Computed values

TaTcIrAl [P42/mmc]
functional: PET-OMAD-S (machine-learned potential)
average volume per atom: 14.7 A^3/atom

TiSn3S7Se [R3m, No. 160], -1% [0001] uniaxial strain
functional: WC
direction-averaged hole mass m_h (harmonic mean): 0.832 m_e

Pb2Sn2Se3Te [Amm2, No. 38]
functional: HISS+SOC
calculated smallest direct gap: 0.660 eV

Mn2HfMoO8 [Cmmm, No. 65]
functional: HSE06
magnetic moment: 0.67 μB per atom

LiHS [Pmc21, No. 26]
functional: HSE06@PBE
calculated energy band gap: 4.56 eV

Ni6ZnIn [P-6m2, No. 187], AFM stacking of FM (0001) layers
functional: PBEsol
average volume per atom: 11.7 A^3/atom

MgCdSSe [R3m], -0.75% uniaxial strain along [0001]
functional: HSE06
cell length a: 4.190 Å
c lattice constant: 40.63 Å
ρ: 3.996 g/cm³
⟨d_NN⟩: 2.525 Å
shortest center-to-vertex distance in the Mg coordination polyhedron: 2.442 Å
longest Mg–X distance (X = first-shell neighbor): 2.568 Å

ReWCr10 [P-1], +3% biaxial strain in the (001) plane, other dimensions held
functional: HSE06
N(E) within ~0.4 eV of E_F: 0.505 states/eV per atom
strain energy: 44.24 meV atom⁻¹
avg. in-plane stress (+ = tension): 18.57 GPa

InAl4P2As3 [Imm2, No. 44], same cell size and shape as InGa4P2As3
functional: HSE06
calculated energy band gap: 1.66 eV

TiPdGe [P-6m2, No. 187]
functional: PET-OMat-S (machine-learned potential)
elastic stiffness c44: 50.26 GPa
Poisson's ratio (Voigt–Reuss–Hill average): 0.317
isotropic aggregate V_P: 5.194 km/s
transverse sound velocity v_t of the polycrystalline aggregate: 2.687 km/s
Debye temperature from elastic constants: 358.2 K

ScHfN [P-6m2, No. 187], under 5 GPa pressure
functional: PBEsol
average volume per atom: 14.5 A^3/atom

LuPt2Al2 [P4/nmm], +2% uniaxial strain along [110], other dimensions held
functional: PBEsol
N(E) within ~0.2 eV of E_F: 0.477 states/eV per atom
strain energy: 4.483 meV atom⁻¹
stress along the uniaxial loading direction (positive for tension): 3.978 GPa